First-principles data

r²SCANh gives PbCu$_{16}$Ga$_{16}$Se$_{16}$S$_{15}$ (P2, no. 3) a formation energy of -0.64 eV/atom.

r²SCANh predicts that Ag$_{16}$Al$_{7}$B$_{8}$BiSe$_{32}$ (P1) has a calculated band gap of 1.78 eV.

HSE06 hybrid DFT predicts that SrLaMgSbO$_{6}$ (Pc, no. 7) has a calculated direct band gap of 5.58 eV and a calculated band gap with SOC of 5.45 eV.

r2SCAN meta-GGA gives a RhCuAs(201) slab (Pnma, no. 62) a surface energy per unit area of 0.95 J m⁻².